Computed values

Compound & Space group & System & Theory & Remark & Result \\
\hline
HfZr3C4 & Pm-3m & -1% uniaxial strain along [111] & SevenNet-0 (machine-learned potential) & - & E(ε) − E(0) 1.290 meV/atom; uniaxial stress (tension positive) -3.159 GPa \\
MgZn$_3$O$_4$ & I$\bar{4}$2m, #121 & -3% isotropic strain within the (100) plane & rigid-ion Morse (force field) & - & E(ε) − E(0) 5.946 meV/atom; half-trace of the in-plane stress tensor (compression negative) -2.886 GPa \\
Rb$_3$TiF$_7$ & P4/mbm, #127 & [100] axis strained uniaxially by -1% & PET-OMAD-S (machine-learned potential) & - & E(ε) − E(0) 0.089 meV/atom; uniaxial stress (tension positive) -0.165 GPa \\
hexagonal La$_2$O$_3$ & - & -2.4% equibiaxial strain in (0001), other strain components zero & PBEsol & - & E(ε) − E(0) 21.97 meV/atom; half-trace of the in-plane stress tensor (compression negative) -9.446 GPa \\
MgZnO$_2$ & Pmn2$_1$, #31 & [001] axis strained uniaxially by +3% & PBE & - & E(ε) − E(0) 4.431 meV/atom; uniaxial stress (tension positive) 4.146 GPa \\
Ge$_2$Sb$_2$SeTe$_4$ & Cm, #8 & +1.6% isotropic strain within the (001) plane & PBEsol & - & E(ε) − E(0) 4.369 meV/atom; half-trace of the in-plane stress tensor (compression negative) 1.554 GPa \\
PtNi3Ge2Si2 & Pm & +1.5% biaxial strain in the (001) plane & SevenNet-l3i5 (machine-learned potential) & - & E(ε) − E(0) 2.772 meV/atom; half-trace of the in-plane stress tensor (compression negative) 2.123 GPa \\
CaHfPd$_4$P$_4$ & C2/m, #12 & [010] axis strained uniaxially by +2% & MACE-MPA-0 (machine-learned potential) & - & E(ε) − E(0) 1.990 meV/atom; uniaxial stress (tension positive) 1.948 GPa \\
In2Ga2SbP3 & Cmm2 & +3.6% shear strain between [100] and [010] & MACE-MPA-0+D3(BJ) (machine-learned potential) & - & E(ε) − E(0) 1.963 meV/atom; τ$_{shear}$ 0.698 GPa \\
wurtzite ZnSe & P63mc & +3% biaxial strain in the (0001) plane, other dimensions held & PBEsol & - & E(ε) − E(0) 17.33 meV/atom; half-trace of the in-plane stress tensor (compression negative) 4.037 GPa \\
MgZnGeO$_4$ & Imma, #74 & [100] axis strained uniaxially by -2% & PBEsol & - & E(ε) − E(0) 3.324 meV/atom; uniaxial stress (tension positive) -4.936 GPa \\
YScN$_2$ & P4/mmm, #123 & [001]–[110] shear strain: +5.4% & PBEsol & - & E(ε) − E(0) 16.54 meV/atom; τ$_{shear}$ 7.669 GPa \\
orthorhombic tridymite (SiO$_2$) & C222$_1$, #20 & +1.6% axial strain along [100] at fixed cross-section & BKS (force field) & - & E(ε) − E(0) 0.742 meV/atom; uniaxial stress (tension positive) 1.035 GPa \\
Li$_2$ClBr & R$\bar{3}$m, #166 & [1$\bar{1}$00]–[0001] shear strain: +0.75% & PBE & - & E(ε) − E(0) 0.053 meV/atom; τ$_{shear}$ 0.121 GPa \\
Sc5AlN6 & C2/m & -1% uniaxial strain along [100] & MACE-MPA-0 (machine-learned potential) & - & E(ε) − E(0) 1.258 meV/atom; uniaxial stress (tension positive) -3.692 GPa \\
α-Ti & P63/mmc & -2.4% biaxial strain in the (10-10) plane & PET-MAD-S 1.6 (machine-learned potential) & - & E(ε) − E(0) 5.913 meV/atom; half-trace of the in-plane stress tensor (compression negative) -2.139 GPa \\
ScInN$_2$ & R$\bar{3}$m, #166 & -1.6% isotropic strain within the (0001) plane & PET-OMat-S (machine-learned potential) & - & E(ε) − E(0) 7.966 meV/atom; half-trace of the in-plane stress tensor (compression negative) -6.643 GPa \\
GaAlN$_2$ & P3m1, #156 & -1.5% isotropic strain within the (0001) plane & MACE-MPA-0+D3(BJ) (machine-learned potential) & - & E(ε) − E(0) 6.870 meV/atom; half-trace of the in-plane stress tensor (compression negative) -6.937 GPa \\
double perovskite Sr$_2$MgWO$_6$ & I4/m, #87 & [001] axis strained uniaxially by -1% & SevenNet-l3i5 (machine-learned potential) & - & E(ε) − E(0) 0.626 meV/atom; uniaxial stress (tension positive) -1.581 GPa \\
Pb$_3$ZrTi$_2$O$_9$ & Pmm2, #25 & +3% isotropic strain within the (100) plane & PET-OMat-S+D3(BJ) (machine-learned potential) & - & E(ε) − E(0) 10.98 meV/atom; half-trace of the in-plane stress tensor (compression negative) 3.977 GPa \\
In$_4$AlN$_5$ & C2/m, #12 & +2% isotropic strain within the (001) plane & GFN1-xTB (tight binding) & - & E(ε) − E(0) 7.832 meV/atom; half-trace of the in-plane stress tensor (compression negative) 4.400 GPa \\
Pb$_2$GaNbO$_6$ & P4/mmm, #123 & +0.5% isotropic strain within the (100) plane & MACE-MPA-0 (machine-learned potential) & - & E(ε) − E(0) 0.580 meV/atom; half-trace of the in-plane stress tensor (compression negative) 1.393 GPa \\
BaNi$_2$As$_2$ & C2/m, #12 & +0.8% isotropic strain within the (001) plane & PET-OMat-S (machine-learned potential) & - & E(ε) − E(0) 0.787 meV/atom; half-trace of the in-plane stress tensor (compression negative) 0.669 GPa \\
Ta$_2$W$_2$Se$_7$Te & P1, #1 & [001] axis strained uniaxially by +2.4% & r2SCAN+D3(BJ) & - & E(ε) − E(0) 3.937 meV/atom; uniaxial stress (tension positive) 2.988 GPa \\
GaAlNP & Pmm2, #25 & +2% isotropic strain within the (001) plane & SevenNet-l3i5 (machine-learned potential) & - & E(ε) − E(0) 3.366 meV/atom; half-trace of the in-plane stress tensor (compression negative) 1.750 GPa \\
hexagonal FeNiGe & - & +2.4% isotropic strain within the (11$\bar{2}$0) plane & LDA & doubtful & E(ε) − E(0) 10.04 meV/atom; half-trace of the in-plane stress tensor (compression negative) 5.598 GPa \\
LaIr$_3$Si$_2$ & P6/mmm, #191 & -3% isotropic strain within the (0001) plane & PET-MAD-S 1.6 (machine-learned potential) & - & E(ε) − E(0) 32.32 meV/atom; half-trace of the in-plane stress tensor (compression negative) -10.80 GPa \\
BaCaTi2O6 & P4/mmm & +6.75% shear strain between [110] and [001] & rigid-ion Morse (force field) & - & E(ε) − E(0) 20.61 meV/atom; τ$_{shear}$ 8.095 GPa \\
Fe$_2$Co$_3$Ni$_3$ & P4mm, #99 & -3% isotropic strain within the (001) plane & EAM (force field) & - & E(ε) − E(0) 10.09 meV/atom; half-trace of the in-plane stress tensor (compression negative) -5.446 GPa \\
beta-NaS & - & +1% isotropic strain within the (0001) plane & PET-OMat-S (machine-learned potential) & - & E(ε) − E(0) 0.986 meV/atom; half-trace of the in-plane stress tensor (compression negative) 0.684 GPa \\
Cd$_{10}$SSe$_9$ & Cm, #8 & [010]–[100] shear strain: +3% & SevenNet-0 (machine-learned potential) & - & E(ε) − E(0) 1.241 meV/atom; τ$_{shear}$ 0.448 GPa \\
eskolaite (Cr$_2$O$_3$) & - & +1% isotropic strain within the (10$\bar{1}$0) plane & MACE-MPA-0 (machine-learned potential) & - & E(ε) − E(0) 2.073 meV/atom; half-trace of the in-plane stress tensor (compression negative) 3.196 GPa \\